Calculated properties

crystal & space group & theory & remark & density of states within about 0.4 eV of the Fermi energy [states/eV per atom] & largest atomic spin magnetic moment [μB] \\
\hline
SnPu₃ & P4mm & HSE03 & doubtful: the cells may be in different spin or electronic states, so their differences needn't come from the stated change & 0.805 & 5.205 \\
Fe₆NbGe₄Si₂ & P6/mmm & r2SCAN & doubtful: this method may have relaxed the cell to another structure than the given one & 0.555 & 2.359 \\